At the evGW0@r²SCAN level, Au1 Cs1 Se2 [P4/mbm] (P = 2 GPa) shows a theoretical direct band gap of 2.640 eV.
At the HSE06+D3 level, CTe2 [Pbcn] (+2.4% biaxial strain in the (001) plane, other dimensions held) shows a theoretical direct band gap of 1.781 eV.
According to DFT-HSE06, Cd3 Hg1 S2 Se2 [R3m] ((11-20) plane strained biaxially by +1.6%) has a theoretical direct band gap of 1.050 eV, an energy difference ΔE with respect to the unstrained lattice of 3.415 meV/atom and an average in-plane stress (σ<sub>xx</sub> + σ<sub>yy</sub>)/2 (tensile > 0) of 1.375 GPa.
At the DFT-HSE06 level, O5 Pd1 S2 [C2/c] (ε<sub>biax</sub> = +2.4% in the (010) plane, all other strains zero) shows a theoretical direct band gap of 2.503 eV.
At the DFT-HSE06 level, Ag4In4Se5S3 [P1] (+2% biaxial strain in the (001) plane, other dimensions held) shows a theoretical direct band gap of 1.291 eV, an energy difference ΔE with respect to the unstrained lattice of 7.088 meV/atom and an average in-plane stress (σ<sub>xx</sub> + σ<sub>yy</sub>)/2 (tensile > 0) of 2.059 GPa.
According to DFT-HSE06, Sr3CaO12 [C2] (+5.4% shear strain between [010] and [001]) has a theoretical direct band gap of 4.548 eV and an orientationally averaged effective hole mass (harmonic average) of 2.229 m_0.
According to DFT-r2SCAN, As2 Ge1 Mg1 [I-42d] (ε<sub>biax</sub> = +2.4% in the (100) plane, all other strains zero) has a theoretical direct band gap of 0.921 eV.
According to r²SCAN0, As2 Ga1 In3 Sb2 [Fmm2] ((001) plane strained biaxially by +1.5%) has a theoretical direct band gap of 1.062 eV.